Mn$_3$W$_2$Si in P6$_3$/mmc, No. 194
functional: r2SCAN
lead of the lowest order, collinear or not, over parallel spins: 23 meV per magnetic atom

CaMoO3 in Pnma
functional: r2SCAN+U
lead of the lowest order, collinear or not, over parallel spins: 39 meV per magnetic atom